DFT results

When the reaction [Pb(C2O4)(H2O)2](aq) ⇌ [Pb(C2O4)(OH)(H2O)]⁻(aq) + H⁺(aq) (ligand, in any protonation state: oxalate) is calculated with ωB97M-V/SMD//B3LYP-D4 with no outer waters and a literature proton hydration energy (remark: this method missed its lab check; the method's mean absolute error on like measurements is 4.1 log units), the acid ionization constant (pK_a) at 25 °C is 9.2 and the standard Gibbs energy of reaction (Δ_rG°) at 25 °C is 52.6 kJ/mol.